[r2SCAN] BaTiO₃ (space group #99), tetragonal perovskite structure, in tension along [001], other stresses relaxed (remark: in r2SCAN the structure is unstable, or nearly so, even before it's strained; the structure may change to another form before the highest stress): energy relative to the unstrained structure at 12.5% tensile strain = 26.4 meV per atom, energy relative to the unstrained structure at 15% tensile strain = 33.5 meV per atom, energy relative to the unstrained structure at 17.5% tensile strain = 40.7 meV per atom, energy relative to the unstrained structure at 20% tensile strain = 48.1 meV per atom, energy relative to the unstrained structure at 22.5% tensile strain = 55.9 meV per atom, energy relative to the unstrained structure at 25% tensile strain = 64.5 meV per atom
[B3LYP-D4/C-PCM with no outer waters] [Sn(C₂O₄)(OH)₂(H₂O)₂]⁰(aq), octahedral, singlet, ligand bound by 2 carboxyl O; ligand, in any protonation state: oxalate: bond length r(O-H) at the H bearing the most positive charge = 0.975 angstrom, zero-point energy (ZPE) = 268.3 kJ/mol, number of atoms directly bonded to the tin atom = 6